* dried amorphous SiO2, with strained, exposed Si and 1.4 free OH per nm², reaction O-H* + SiH3(NiPr2) → O-SiH3* + HNiPr2 (first ligand exchange), 1.45 nm² surface cell: HSE06-D3(BJ)//r2SCAN+rVV10 with a CCSD(T) cluster correction (remark: not checked against measurements; one patch of a glass that a learned potential made) reaction energy from separated reactants to separated products -0.90 eV, ΔE (separated reactants → adsorbed products, before desorption) -1.60 eV, gaseous product desorption energy 0.70 eV
* Lu_W in free-standing monolayer 2H-WS2: r2SCAN+rVV10+SOC (remark: such values missed their lab check) transition level ε(−1/−2) measured from the VBM 1.73 eV, transition level ε(−1/−2) measured down from the CBM -0.02 eV, charge-state transition energy E(-1/-2) on the absolute vacuum scale -4.00 eV